First-principles data

Ag2AsOF5 in Imm2 / r2SCAN shifted to the HSE06 gap / refractive index at long wavelengths: 1.54 / electronic permittivity: 2.37 / refractive index at 589 nm: 1.56 / birefringence at long wavelengths: 0.034 / birefringence at 589 nm: 0.039 / Abbe number: 38
brüggenite (Ca(IO3)2·H2O) / r2SCAN shifted to the HSE06 gap / refractive index at long wavelengths: 1.88 / electronic permittivity: 3.52 / refractive index at 589 nm: 1.92 / birefringence at long wavelengths: 0.079 / birefringence at 589 nm: 0.086 / Abbe number: 32 [observed: refractive index = 1.7985 (brueggenite, at 589 nm)]
Ba2OS in R-3m / r2SCAN+rVV10 shifted to the HSE06 gap / refractive index at long wavelengths: 2.07 / electronic permittivity: 4.29 / refractive index at 589 nm: 2.15 / birefringence at long wavelengths: 0.032 / birefringence at 589 nm: 0.032 / Abbe number: 16
Tl2Mg2US6 in C2/m / r2SCAN+rVV10 shifted to the HSE06 gap / refractive index at long wavelengths: 2.59 / electronic permittivity: 6.69 / refractive index at 589 nm: 2.88 / birefringence at long wavelengths: 0.130 / birefringence at 589 nm: 0.177 / onset of direct absorption at 1 per μm: 2.35 eV